Computed values

MgZn2O3 [#8] by rigid-ion Morse (force field) -> energy relative to the Cmc21 ordering with 33% unlike pairs 0.340 meV atom⁻¹